MACE-MPA-0 (machine-learned potential) predicts that In4SnSb2Se (I-42m, tetragonal) has a heat of formation of -0.18 eV per atom.
DFT-r2SCAN gives PtFe15 (Pm-3m, cubic) (uniaxial strain ε = -1% along [001]) a N(E) within ~0.4 eV of E_F of 0.605 states/eV per atom, a spin polarization near the Fermi level of -41.98 % and a largest on-site spin moment of 2.698 μB.
HSE06+D3 gives H3Se2 (P1) (at 4 GPa) a CBM effective mass of 0.31 m_0.
HISS+SOC predicts that Hf4MoGa (P4/mcc, tetragonal) has a N(E) within ~0.4 eV of E_F of 0.702 states/eV per atom.
DFT-r2SCAN predicts that Hf3NbC2N2 (R-3m, rhombohedral) has an atomic volume of 11.7 Å³/atom.
HLE17 predicts that Hf5SSe9 (P3m1, trigonal) has a reciprocal of the direction-averaged inverse hole effective mass of 0.336 m_0.
SCAN gives CO2 (Pbcn, orthorhombic) (remark: doubtful: it includes the strain energy of another functional's geometry) a relative total energy (Cmce phase taken as zero) of 5.00 meV/atom.
DFT-r2SCAN predicts that Sr2HgAsSb (Cmc21) (+1% biaxial strain in the (001) plane) has a calculated direct gap E_g,dir of 0.182 eV.
r2SCAN+rVV10 gives Sn2Zr2S7Se (P3m1) a strong optical absorption onset E_onset at 10 μm⁻¹ of 1.926 eV, a reflectivity at 589 nm of 34.84 %, an index of refraction n for 589 nm light of 3.648, an extinction coefficient k at 589 nm of 0.888, an index of refraction n for 193 nm light of 2.234 and an extinction coefficient k at 193 nm of 2.166.
DFT-r2SCAN predicts that TiNb2Ru4Al (R3m, rhombohedral) (R3m-ordered, unlike-pair fraction 25%) has a heat of formation of -0.64 eV per atom.
DFT-HSE06 predicts that La2ScInO6 (P21/c, monoclinic) (under 3 GPa) has an atomic volume of 13.4 Å³/atom.
DFT (LDA) predicts that RuNiCu (Imm2, orthorhombic) (under 10 GPa) has a N(E) within ~0.2 eV of E_F of 1.357 states/eV per atom and a ⟨v_F⟩ of 2.218 10⁵ m/s.
DFT-r2SCAN gives GeSiO4 (I41md, tetragonal) ((001) biaxial strain, ε = +3%) (remark: without LO-TO splitting) a highest phonon wavenumber at q = 0 (without LO–TO splitting) of 860 cm⁻¹.
DFT-r2SCAN gives Sc6Ru3Zn3BC2 (C2/m, monoclinic) a crystal density of 5.476 g/cm³, a mean NN distance of 2.272 Å, a lattice parameter a of 10.09 Å, a lattice parameter b of 6.461 Å, a c-axis lattice parameter of 7.556 Å and an angle between the a and c axes of the conventional cell of 98.37 °.
optB88-vdW predicts that Ni2ZrSnO6 (R3, rhombohedral) (moments aligned ferromagnetically) has a magnetic moment per atom of 0.40 μB/atom.
DFT (LDA) predicts that Ba2IrHgN (P4/mmm, tetragonal) has a N(E) within ~0.2 eV of E_F of 0.475 states/eV per atom, a Hill-averaged shear modulus G_H of 32.75 GPa, a Hill-averaged Young's modulus of 85.71 GPa, a second-order elastic constant C11 of 111.8 GPa, a second-order elastic constant C12 of 23.84 GPa and a second-order elastic constant C13 of 38.16 GPa.